{"formula": "InSi₂₃", "sg": "Pm-3n", "case": "(1 1 1) face", "xc": "r2SCAN meta-GGA", "remark": "on the Si side of (111), nearest to Si", "barrier to splitting gaseous H2 in r2SCAN [eV]": 0, "transition-state energy for splitting H2 in r2SCAN [eV]": 0.00}
{"formula": "CuO₂Tm", "sg": "P6₃/mmc", "xc": "HSE06 hybrid DFT", "remark": "4f levels left out", "calculated band gap [eV]": 3.99}
{"formula": "KYZrO4", "sg": "Pmmn", "xc": "r2SCAN meta-GGA", "bulk modulus [GPa]": 63}
{"formula": "FeN₂Ti", "sg": "Pnma", "case": "(0 1 0) face", "xc": "r2SCAN meta-GGA", "adsorption energy of F by r2SCAN [eV]": -0.99}
{"formula": "O₄₈PoSr₂₃Te₇Th", "sg": "P-1", "xc": "r2SCANh", "net magnetic moment [μB/atom]": 0.00}
{"formula": "Rb2Ba3RhTa3O13", "sg": "Cmcm", "xc": "r2SCAN+rVV10", "shear modulus [GPa]": 65, "Young's modulus [GPa]": 166}
{"formula": "La3In5O12", "sg": "Ia-3d", "xc": "r2SCAN meta-GGA", "net magnetic moment [μB/atom]": 0.00}
{"formula": "Ga₂SeTe", "sg": "R3m", "xc": "HSE06+D3", "net magnetic moment [μB/atom]": 0.00}